| Formula | System | Functional | Remark | Bader charge on that O atom [e] |
|---|---|---|---|---|
| interstitial O in amorphous In-Ga-Zn oxide (In:Ga:Zn = 3:2:1) | charge -1, with O bonded to Zn at 1.98 Å, In at 2.09 Å, In at 2.20 Å | r²SCAN | a learned potential made the glass | -1.29 |